First-principles data

Ba₂Pt₆SiAs(112̄0) surface (No. 166), 13.4-Å-thick slab
functional: r2SCAN
work function Φ: 4.22 eV

Ga8P3As5 (R3m), neutral As vacancy (site 1 of 5), 48-atom cell
functional: LDA
calculated energy gap between occupied and unoccupied states: 0.000 eV